First-principles data

With DFT-PBE, we obtain for Ba$_{2}$TiPbO$_{6}$ (P4/mmm) a volume of 15.0 Å³/atom.
With HSE06@PBE, we obtain for ZnSn$_{5}$O$_{6}$ (P4mm) a calculated band gap of 1.16 eV.
Calculations on Zr4MoC5 (R-3m) (+2.4% uniaxial strain along [0001]) with DFT-PBEsol yield a density of states within about 0.2 eV of the Fermi level of 0.237 states/eV per atom, an energy relative to the unstrained cell of 8.051 meV/atom and a uniaxial stress, positive in tension of 9.224 GPa.
With DFT-PBEsol, we obtain for Hg$_{3}$S$_{2}$Se (Cm) a volume of 26.7 Å³/atom.
With MACE-MPA-0 (machine-learned potential), we obtain for AlInGa2O6 (R3) an elastic constant C44 of 74.02 GPa, a Poisson's ratio (Hill average) of 0.302, a longitudinal speed of sound in a polycrystal of 6.984 km/s, a transverse speed of sound in a polycrystal of 3.718 km/s and an elastic Debye temperature of 567.5 K.
With DFT-PBEsol, we obtain for MgZnO$_{2}$ (R-3m) (uniaxially strained by +1.5% along [11-20]) a volume of 9.6 Å³/atom.
With DFT (LDA), we obtain for hafnium(IV) nitride (Hf$_{3}$N$_{4}$) (I-43d) a shear modulus (Hill average) of 16.64 GPa, a Young's modulus (Hill average) of 47.88 GPa, an elastic constant C11 of 133.4 GPa, an elastic constant C12 of 129.0 GPa and an elastic constant C44 of 45.39 GPa.
With DFT-r2SCAN, we obtain for RuNiSi$_{2}$ (P4/mmm) a density of states within about 0.2 eV of the Fermi level of 0.291 states/eV per atom and a mean Fermi velocity of 5.199 10⁵ m/s.
With DFT-r2SCAN, we obtain for In$_{4}$Al$_{2}$P$_{5}$Sb (Cm) a mean distance from the P site to its 4 nearest neighbours of 2.516 Å.
With DFT-PBEsol, we obtain for Ti$_{2}$SiGe (P2$_{1}$/m) ((001) biaxial strain, ε = +1%) a volume of 15.2 Å³/atom.
With DFT-PBE, we obtain for Mg$_{4}$GeSiO$_{8}$ (C2/m) a mean electron effective mass of 0.35 m_e.
Calculations on PtPd$_{2}$NiSi$_{4}$ (Pm) (at a pressure of 6 GPa) with DFT-PBE yield a density of states within about 0.2 eV of the Fermi level of 0.251 states/eV per atom.